First-principles data

Formula; Space group; Theory; Bulk modulus [GPa]
In4Sn3O12; P-1; r2SCAN; 181